Simulation summary

compound & symmetry & system & functional & remark & result \\
\hline
HgZn2Te3 & Imm2 & (010) surface, 6.6 Å film & HISS+SOC & - & calculated band gap 2.22 eV \\
Cd₄Hg₂SeSTe₄ & C222 & - & revTPSS & doubtful: it includes the strain energy of another functional's geometry & heat of formation -0.32 eV/atom \\